First-principles data

Q: What does r2SCAN meta-GGA give for Co$_2$ZnGa$_4$Ge (space group C2/m)?
A: The magnetic moment is 0.00 Bohr magnetons per atom.

Task: estimate the r2SCAN meta-GGA result for Pt$_3$AgZn$_4$ (space group I4/mmm).
Answer: magnetic moment 0.00 Bohr magnetons per atom

Task: estimate the r2SCAN meta-GGA result for BaLaMnO$_4$ (space group P4/mmm) (remark: the magnetic order is undecided).
Answer: magnetic moment 0.03 Bohr magnetons per atom

Q: What does r2SCAN meta-GGA give for Mn$_2$TlSbTe (space group Cmcm)?
A: The magnetic moment is 0.00 Bohr magnetons per atom.

Task: estimate the r2SCAN meta-GGA result for Pt$_4$AlSi (space group I4$_1$/amd).
Answer: magnetic moment 0.00 Bohr magnetons per atom

Q: What does r2SCAN meta-GGA give for Ca$_2$ZnGe$_2$O$_7$ (space group P-42$_1$m)?
A: The magnetic moment is 0.00 Bohr magnetons per atom.

Task: estimate the r2SCAN+rVV10 result for RbSmSe$_2$ (space group R-3m) (remark: 4f moments left out).
Answer: magnetic moment 0.00 Bohr magnetons per atom

Q: What does r2SCAN+rVV10 give for YFeI (space group P-3m1) (remark: the magnetic order is undecided)?
A: The magnetic moment is 0.39 Bohr magnetons per atom.

Q: What does r2SCAN+U+rVV10 give for K$_3$MnThCl$_9$ (space group R-3) (remark: the magnetic order is undecided)?
A: The magnetic moment is 0.00 Bohr magnetons per atom.

Q: What does r2SCAN meta-GGA give for TiCuAl (space group Amm2)?
A: The magnetic moment is 0.42 Bohr magnetons per atom.

Task: estimate the r2SCANh result for Li4AuCl5 (space group P-1).
Answer: magnetic moment 0.00 Bohr magnetons per atom

Task: estimate the DFT (PBE) result for Sc3CBi (space group Pm-3m).
Answer: magnetic moment 0.00 Bohr magnetons per atom

Task: estimate the r2SCAN+rVV10 result for RbCdCl$_3$ (space group Pnma).
Answer: magnetic moment 0.00 Bohr magnetons per atom

Task: estimate the r2SCAN+rVV10 result for WMoO$_5$Cl$_2$ (space group P-1).
Answer: magnetic moment 0.00 Bohr magnetons per atom

Q: What does r2SCAN+U give for Mn2FeO6 (space group Pc)?
A: The magnetic moment is 0.44 Bohr magnetons per atom.

Task: estimate the r2SCAN+rVV10 result for NaAgIn$_2$Te$_4$ (space group I-42m).
Answer: magnetic moment 0.00 Bohr magnetons per atom

Task: estimate the r2SCAN meta-GGA result for RbMn2NTe (space group I4mm).
Answer: magnetic moment 0.00 Bohr magnetons per atom

Task: estimate the r2SCAN meta-GGA result for Cs$_7$FeO$_2$ (space group P3).
Answer: magnetic moment 0.02 Bohr magnetons per atom

Task: estimate the r2SCAN+rVV10 result for Pb$_2$Be(BO$_3$)$_2$ (space group C2).
Answer: magnetic moment 0.00 Bohr magnetons per atom

Q: What does r2SCAN+rVV10 give for PbHfS$_3$ (space group Pnma)?
A: The magnetic moment is 0.00 Bohr magnetons per atom.

Task: estimate the r2SCAN meta-GGA result for Ba$_4$Bi$_2$I (space group I-42d).
Answer: magnetic moment 0.14 Bohr magnetons per atom

Q: What does r2SCAN+rVV10 give for CsTcCl$_3$ (space group P6$_3$/mmc)?
A: The magnetic moment is 0.04 Bohr magnetons per atom.

Q: What does r2SCAN+rVV10 give for CsOH·6H2O (space group Pmm2)?
A: The magnetic moment is 0.00 Bohr magnetons per atom.

Task: estimate the r2SCAN meta-GGA result for ThRhP (space group P-3m1).
Answer: magnetic moment 0.00 Bohr magnetons per atom